Within r2SCAN on HSE06 geometries, the Au_Si–Cr_i complex in silicon (charge +1, spin 1, about C3v symmetry, nucleus: Au with 4 Si at 2.36 to 2.49 Å and 1 Cr at 2.59 Å, part of the defect, 2.59 Å from the atom with the most spin) (remark: transition-metal guests' couplings missed their lab check; may be spin-contaminated; rough, as it's sensitive to the k-mesh; the orbital term is left out, and may be large) is found to have an isotropic ¹⁹⁷Au hyperfine coupling a of -5.79 MHz and an axial ¹⁹⁷Au hyperfine coupling b (A∥ = a + 2b) of 0.18 MHz.